Calculated properties

Q: What does DFT (r2SCAN) give for Al$_2$CoSO$_8$ (space group Cmmm, #65)?
A: The atomic volume is 8.4 A^3/atom.